Task: estimate the RPBE result for a Si dangling bond backed by three C near the nitrided SiO2/4H-SiC interface on the polar faces (0.7 Å into the 4H-SiC from interface 1, the Si face, (0001), of 4H-SiC against nitrided SiO2, total charge 0, reaction: Si• + H2 → Si-H + H) (remark: one path at one site in one model; the end was held apart, and is no minimum; the same calculation in HSE06 missed its lab check).
Answer: ΔEFS vs. DB⁰ + H2(g) 1.20 eV

Task: estimate the DFT (LDA) result for Pca2_1 Hf0.5Zr0.5O2:(Gd,Ga) with 6.25% Gd and 6.25% Ga on the cation sublattice and 3.12% charge-compensating V_O on the O sublattice (no applied stress, random alloy modelled by one Hf14Zr14Gd2Ga2O62 SQS, single-domain, axis convention: 1 the longest axis, 3 parallel to P on the fluorite-referenced branch) (remark: not checked against measurements).
Answer: e33 -1.48 C m⁻², e31 -0.09 C m⁻², e32 -1.15 C m⁻², e15 0.08 C m⁻² and e24 0.82 C m⁻²

Task: estimate the r²SCAN on HSE06 geometries result for Mg on Zn's site next to a vacancy of Zn in wurtzite ZnO [P63mc] (charge -1, spin 1/2, about Cs symmetry, nucleus: Zn with 4 O at 1.93 to 2.00 Å, 2.0 Å from the atom with the most spin, mean of 2 alike).
Answer: eQV_zz/h (⁶⁷Zn) 13.9 MHz and Voronoi spin population of the atom 0.009 electrons

Q: What does rev-vdW-DF2 give for the surface reaction CH2NCCH* + O* ⟶ CHCNCH* + OH* on the Ru(10-11) slab (remark: this method missed its lab check)?
A: The E_act vs. separately adsorbed reactants is 1.96 eV.

Task: estimate the PBEsol ΔSCF on HSE06 geometries result for an O atom (bonded to 4 Hf at 2.10 to 2.32 Å; 3.6 Å into the amorphous HfO2 from the interface) in a stack of amorphous La2O3/amorphous HfO2 heterostructure (remark: atoms' shifts narrowly missed their lab check; one small model of the interface; includes this model's interface dipole).
Answer: O 1s XPS peak shift towards higher binding energy from the average position inside the amorphous La2O3 1.70 eV, initial-state O 1s CLS (vs. a-La2O3 interior average) 1.33 eV and electronic relaxation contribution to the O 1s BE shift from the average over interior oxygen atoms of the amorphous La2O3 0.37 eV

Q: What does LC-ωPBE-D3(BJ)/SMD//B3LYP-D4 give for the aqueous cleavage of the Si-O bond of Si(OH)3-OAl(OH)3⁻ (a cluster model of a silicate of Al) by acid hydrolysis with H3O⁺ (3 further explicit waters, etchant at 1 mol/L, associative path) (remark: this method missed its lab check; the metal has fewer neighbors than in many solids, so may react far more easily than its film; the metal may hold too few waters; forms with a further bridge, which can be much lower, were left out)?
A: The ΔG‡(25 °C, largest rise from reactants or any earlier minimum) is 81.9 kJ mol⁻¹ and the log10 of the Eyring rate constant per bond (s⁻¹) at 25 °C and 1 M etchant is -1.5.

Q: What does HSE06 on r²SCAN geometries give for heavily phosphorus-doped 4H-SiC (P6_3mc) with 1.56% carbon-site substitution (7.6×10²⁰ cm⁻³) (periodic supercell, dopant charge state q = 0, h site next to 4 Si, undoped r2SCAN cell parameters, site point group 3m, SOC not included) (remark: not checked against measurements; another form is close in energy, and other methods may prefer it)?
A: The EF − EC (rigid-band approximation, undoped host at the same electron concentration) is 0.288 eV and the rigid-band DOS at EF of the host at the same n-type carrier concentration is 5.6e+21 per eV per cm³.

Task: estimate the scalar-relativistic PBE0 result for an isolated pair of neutral He and Se atoms (lowest electronic state found, relative to the separate atoms) (remark: not checked against measurements).
Answer: interaction energy at a separation of 0.07 Å 8232.7 eV, interaction energy at a separation of 0.1 Å 4823.0 eV, interaction energy at a separation of 0.125 Å 3360.4 eV, interaction energy at a separation of 0.15 Å 2442.9 eV, interaction energy at a separation of 0.2 Å 1394.9 eV and interaction energy at a separation of 0.25 Å 861.3 eV

Q: What does r²SCAN+rVV10 give for Al0.67Sc0.33N:P (wurtzite, 8.33% of anion sites substituted) (zero stress, one Al32Sc16P4N44 special quasirandom structure (SQS), single-domain) (remark: not checked against measurements)?
A: The elastic stiffness coefficient c11 (Voigt notation) is 290 GPa, the elastic stiffness coefficient c12 (Voigt notation) is 145 GPa, the elastic stiffness coefficient c13 (Voigt notation) is 114 GPa, the elastic stiffness coefficient c33 (Voigt notation) is 239 GPa and the elastic stiffness coefficient c44 (Voigt notation) is 89 GPa.

Task: estimate the ωB97M-V//ωB97X-D3(BJ) result for gaseous ScH2 (name: scandium dihydride) (remark: not checked against measurements).
Answer: vertical IP 6.85 eV

Task: estimate the ωB97M-V//PBE0-D3(BJ) result for the gas-phase reaction Ti(nPr)(OMe)3 → Ti(OMe)3 + nPr.
Answer: bond dissociation enthalpy (BDE) at 298 K 214.5 kJ mol⁻¹, free energy change ΔG for the reaction at 298 K, 1 bar 149 kJ mol⁻¹, free energy change ΔG for the reaction at 500 K, 1 bar 102 kJ mol⁻¹ and free energy change ΔG for the reaction at 700 K, 1 bar 56 kJ mol⁻¹

Task: estimate the r²SCAN+rVV10 result for Sn5 cluster adsorbed on monolayer WSe2 (lowest in energy among the heaped or upright isomers).
Answer: shortest Sn-Sn internuclear distance in the cluster 2.82 Å, shortest distance to a surface Se atom 3.14 Å, overall charge state of the cluster from Bader charge analysis 0.13 e, μ_spin(cluster), Hirshfeld 0.0 μB and cluster–substrate binding energy excluding the relaxation of the detached cluster (positive = bound) 0.81 eV

Task: estimate the r²SCAN-D4/SMD//B3LYP-D4 result for the aqueous cleavage of the Al-O bond of [Al(OH)3-OSi(OH)3]⁻ (a cluster model of a silicate of Al) by acid hydrolysis with H3O⁺ (microsolvated by 3 additional H2O, c(etchant) = 1 mol/L, bond hydrolysis) (remark: this method missed its lab check; the change with temperature is unreliable; the metal has fewer neighbors than in many solids, so may react far more easily than its film; the metal may hold too few waters; ωB97M-V's barriers on metals are below measured ones; forms with a further bridge, which can be much lower, were left out).
Answer: log10 of the Eyring rate constant per bond (s⁻¹) at 80 °C and 1 M etchant 6.3 and log10 of the Eyring rate constant per bond (s⁻¹) at 160 °C and 1 M etchant 7.4

Q: What does r²SCAN+rVV10 give for a shorted capacitor of tetragonal (P4mm) PbTiO3 (001) between SrO-ended SrRuO3(001) electrodes (17 cation planes thick, ending in TiO2, at -3% biaxial strain, cubic perovskite SrRuO3 strained to fit the film, abrupt single-domain model, planes counted from the interface that the polarization points away from) (remark: not checked against measurements)?
A: The out-of-plane polar shift between the cation and anion sublattices at cation layer 7 is 0.39 Å, the out-of-plane polar shift between the cation and anion sublattices at cation layer 8 is 0.48 Å, the out-of-plane polar shift between the cation and anion sublattices at cation layer 9 is 0.39 Å, the out-of-plane polar shift between the cation and anion sublattices at cation layer 10 is 0.48 Å, the out-of-plane polar shift between the cation and anion sublattices at cation layer 11 is 0.39 Å and the out-of-plane polar shift between the cation and anion sublattices at cation layer 12 is 0.48 Å.

Task: estimate the ωB97M-V//ωB97X-D3(BJ) result for gaseous AlCl2(NH2) (name: amidodichloroaluminium).
Answer: Al 3s character of the added electron's orbital in the geometry-optimised anion 35 %, Al 3p character of the added electron's orbital in the geometry-optimised anion 30 %, Cl 3p character of the added electron's orbital in the geometry-optimised anion 15 %, excess-electron MO fraction outside the free atoms' occupied AO shells (optimized anion) 11 % and RMS radius of the excess-electron orbital in the relaxed anion 2.1 Å

Q: What does PBE0-D3(BJ) on r²SCAN+rVV10 geometries give for the reaction Si-O + H2O → Si-OH + H-O of one molecule with one Si-O bond in PSG with a cation fraction P/(P + Si) of 1/9 (model Si32P4O74) (at the bond with the most stable TS found) (remark: barely checked against measurements; the glass is a bond-switching model; probably about 0.2 eV too low, to judge by coupled cluster on molecules)?
A: The energy barrier relative to the most stable pre-reaction complex at the bond is 0.89 eV.

Q: What does transition-state theory on ωB97M-V//r²SCAN+rVV10 give for the reaction SiCl4(g) → SiCl3* + Cl* (dissociative adsorption; SiCl3 goes to the Ge atom and Cl to the Si atom) at the two atoms of one dimer (bare Si and bare Ge) on Si(001)-(2×1) with all other surface sites capped by H (periodic surface cell, 2.36 nm²) (remark: r2SCAN+rVV10 missed its lab check on barriers)?
A: The log10 of the rate in s⁻¹ per unoccupied site for gas-phase reactant at 1 Torr crossing the barrier at 400 °C is 1.7, the log10 of the rate in s⁻¹ per unoccupied site for gas-phase reactant at 1 Torr crossing the barrier at 600 °C is 1.7, the log10 of the rate in s⁻¹ per unoccupied site for gas-phase reactant at 1 Torr crossing the barrier at 800 °C is 1.8, the log10 of the rate in s⁻¹ per unoccupied site for gas-phase reactant at 1 Torr crossing the barrier at 1000 °C is 1.8, the log10(k/s⁻¹) from the adsorbed state at 400 °C is 8.9 and the log10(k/s⁻¹) from the adsorbed state at 600 °C is 9.6.

Task: estimate the ωB97M-V//ωB97X-D3(BJ) result for the gas-phase dissociation MgCl(NEt2)⁻ → Mg(NEt2) + Cl⁻ (remark: not checked against measurements).
Answer: fragmentation energy at 0 K 1.87 eV

Q: What does vdW-DF2 give for CF on clean NiSi(010) (Pnma setting, b the shortest axis) (associative (non-dissociative) adsorption at 0.89 nm⁻²) (remark: not checked against measurements; the thin slab distorts; the surface is metastable, as it has a lower form; a bond of the surface opens)?
A: The E_ads (negative for stable adsorption) is -3.76 eV.

Q: What does DFT (r2SCAN) give for an O atom (bonded to 4 Ga; 2.94 Å from the defect) at interstitial H (charge +1; as a hydroxyl; nearest metals Ga at 2.5 Å, Ga at 2.7 Å, Ga at 2.8 Å, Ga at 2.8 Å and Ga at 2.8 Å) in amorphous Ga2O3 (remark: not checked against measurements; a learned potential made the glass; without the cell's charged background, about 0.2 eV higher per unit of positive charge; with the core hole its sign may differ)?
A: The initial-state O 1s core-level binding energy shift relative to the O average in the defect-free film is 0.33 eV and the ΔEB(O 1s, initial state) with respect to the same site in the defect-free cell is 0.20 eV.

Q: What does ωB97X-D3(BJ) give for gaseous Ti(SH) (name: (sulfanyl)titanium)?
A: The harmonic vibrational wavenumber (mode 1 of 3, in increasing order) is 377 1/cm, the harmonic vibrational wavenumber (mode 2 of 3, in increasing order) is 458 1/cm and the harmonic vibrational wavenumber (mode 3 of 3, in increasing order) is 2709 1/cm.

Q: What does HSE06 on r²SCAN geometries give for an In atom (neighbours O at 2.08, 2.16, 2.18, 2.21, 2.28 and 2.31 Å; nearest metal Zn at 3.04 Å; 4.99 Å from the defect) at an O vacancy (charge +1; the missing O was bonded to 4 Zn; nearest metals Zn at 1.9 Å, Zn at 1.9 Å, Zn at 2.0 Å, Zn at 2.4 Å and Zn at 3.4 Å) in amorphous ternary oxide containing indium and zinc in a mole ratio of 1 to 2 (remark: not checked against measurements; a learned potential made the glass; it may ionize in a larger cell; this method's Ga and In couplings were 30 to 70% too small in two measured radicals; the isotropic part lacks core polarization; this form is never the stable one in HSE06)?
A: The a_iso(¹¹⁵In) is 69.4 MHz, the principal hyperfine parameter Aii of ¹¹⁵In (smallest in magnitude) is 67.9 MHz, the ¹¹⁵In A-tensor principal value (middle by absolute value) is 67.9 MHz and the A_max(¹¹⁵In) (hyperfine principal value of largest magnitude) is 72.3 MHz.

Task: estimate the PBEsol on HSE06 geometries result for an O vacancy with added H (charge +3; 0.3 Å into the amorphous HfO2 from the interface; nearest its centre are H at 0.0 Å, O at 1.0 Å and O at 1.9 Å) in a stack of amorphous HfO2/amorphous In3GaZn2O8 heterostructure (remark: atoms' shifts narrowly missed their lab check; one small model of the interface; includes a wider rearrangement of the stack; atoms move off their sites; the passivant doesn't stay bonded at the defect).
Answer: defect-induced initial-state ΔEB(O 1s) for one atom at a distance of 1.0 Å from the defect center 1.65 eV, defect-induced initial-state ΔEB(O 1s) for one atom at a distance of 1.9 Å from the defect center 0.87 eV, defect-induced initial-state ΔEB(O 1s) for one atom at a distance of 2.3 Å from the defect center 0.54 eV, defect-induced initial-state ΔEB(Zn 2p) for one atom at a distance of 2.4 Å from the defect center 0.48 eV, defect-induced initial-state ΔEB(Hf 4f) for one atom at a distance of 2.4 Å from the defect center 0.62 eV and defect-induced initial-state ΔEB(Hf 4f) for one atom at a distance of 2.5 Å from the defect center 0.70 eV

Q: What does DFT (r2SCAN) give for interstitial Al in B4C [Cm]?
A: The dNN(Al–C) at q = +3 is 1.88 Å, the dNN(Al–C) at q = +2 is 1.89 Å, the dNN(Al–B) at q = +1 is 1.91 Å, the dNN(Al–C) at q = -1 is 1.92 Å and the dNN(Al–C) at q = -2 is 1.94 Å.